First-principles data

Q: What does rev-vdW-DF2//r2SCAN+rVV10 give for XeF$_{2}$ on low-cristobalite SiO$_{2}$(101) with OSiMe3 and OH densities of 2.4 and 2.4 per nm², respectively (molecular adsorption, coverage 0.61 nm⁻²) (remark: not checked against measurements; distant slab atoms move, so it may depend on the cell's size; one of several forms of this termination; at best metastable, as a reacted form is lower in r2SCAN+rVV10)?
A: The energy of adsorption, negative when adsorption is favorable is -0.49 eV.

Q: What does ωB97M-V//r2SCAN+rVV10 give for F$_{2}$ adsorbed on Cl-terminated Si(100)-(2×1) with one Cl per dimer atom (molecular adsorption, coverage 0.85 nm⁻²) (remark: not checked against measurements; at best metastable, as a reacted form is lower in r2SCAN+rVV10)?
A: The energy of adsorption, negative when adsorption is favorable is -0.06 eV.

Task: estimate the RPBE-D3//r2SCAN+rVV10 result for Ti(OMe)4 adsorbed on amorphous HfO2 with 6.7 OH per nm² (molecular adsorption, coverage 0.84 nm⁻²) (remark: not checked against measurements; one small patch, and a learned potential made the glass; counts from the monomer, though the vapour can be largely dimers; a bond of the surface opens).
Answer: energy of adsorption, negative when adsorption is favorable -1.72 eV

Task: estimate the rev-vdW-DF2 result for MoCl5 adsorbed on Ru(0001), with a full layer of H in fcc hollows (coverage 0.99 per nm², intact) (remark: not checked against measurements).
Answer: energy of adsorption, negative when adsorption is favorable -0.66 eV